Calculated properties

Task: estimate the r2SCAN+rVV10 result for ordered BeSe0.5S0.5 (P-4m2, No. 115).
Answer: density ρ 3.42 g/cm³, energy relative to the most stable decomposition products 15 meV per atom and cohesive energy of the solid 4.46 eV atom⁻¹

Q: What does HSE06 with spin-orbit coupling where it matters, over all directions give for Sr3PbSeS3 (Pm-3m, No. 221) (carriers: electrons)?
A: The me* is 0.14 mₑ.

Q: What does r2SCAN, for the best-conducting or the mean polarisation give for Ag2CdGeO4 (I-4, No. 82)?
A: The photon energy for an interband contribution of 1 to the imaginary permittivity (light polarized along the best-conducting direction or polarization-averaged) is 1.96 eV.

Q: What does r²SCAN give for Mg3Rh3In (R-3m, No. 166)?
A: The mean atomic volume is 17.2 Å3/atom.

Q: What does r²SCAN give for the (001) surface of ZnAs (Pbca)?
A: The specific surface energy is 0.54 J/m^2.

Q: What does r2SCAN+U+rVV10 give for Co7Si6O12Cl14 (P3, No. 143)?
A: The density ρ is 3.01 g/cm³ and the energy relative to the most stable decomposition products is 27 meV per atom.

Q: What does strained cells' stresses (r2SCAN+rVV10) give for Si3As2S3 (Imm2, No. 44) (temperature: 300, carriers: holes, doping: 19)?
A: The input longitudinal modulus for the AMSET calculation is 84 GPa.

Task: estimate the r2SCAN+rVV10 result for MnAlSi (P4/nmm).
Answer: shear modulus of elasticity 160 GPa and Young's modulus (Y) 375 GPa

Q: What does r²SCAN give for ScHf2N2 (Immm, No. 71)?
A: The shear modulus of elasticity is 113 GPa and the Young's modulus (Y) is 281 GPa.

Task: estimate the r²SCAN result for Sr5La19Bi3S29 (P1, No. 1).
Answer: mean atomic volume 25.4 Å3/atom

Q: What does ensemble Monte Carlo (on r2SCAN's valleys corrected by HSE06) give for TlInGa2P4 (I-4, No. 82) (bands: hse06, direction: fastest, kelvin: 300, field: 100, length: 50)?
A: The μe along the field (Monte Carlo) is 4000 cm²/Vs.

Task: estimate the AMSET (on HSE06's bands) result for Te3Se (P3_121, No. 152) (wavelength: 940, thickness: 600, diameter: 5, bias: 1.2, gap: HSE06, bands: hse06).
Answer: μn (photodiode) 1018.7 cm²/Vs and hole mobility in the photodiode 350.4 cm²/Vs